Computed values

Task: estimate the rev-vdW-DF2 result for CH3CH(CH3)NCHCO adsorbed on Ni(111).
Answer: shortest interfacial N–Ni bond, adsorbate N to surface Ni 1.93 angstrom, shortest interfacial C–Ni bond, adsorbate C to surface Ni 1.95 angstrom, shortest interfacial O–Ni bond, adsorbate O to surface Ni 1.95 angstrom, maximum C-C bond length within the adsorbate 1.52 angstrom, longest C–N bond in the adsorbed species 1.48 angstrom and carbon–oxygen bond length in the adsorbate 1.30 angstrom

Task: estimate the rev-vdW-DF2 result for the SiClOCH(CH₂N(CH₃)₂)(CH₃) surface species on (100)-oriented, Ni-terminated delta-Ni₂Si (axes chosen so that b < a < c).
Answer: shortest interfacial N–Ni bond, adsorbate N to surface Ni 2.06 angstrom, shortest interfacial Si–Ni bond, adsorbate Si to surface Ni 2.23 angstrom, carbon–carbon bond length in the adsorbate 1.52 angstrom, longest C–N bond in the adsorbed species 1.50 angstrom, carbon–oxygen bond length in the adsorbate 1.44 angstrom and oxygen–silicon bond length in the adsorbate 1.66 angstrom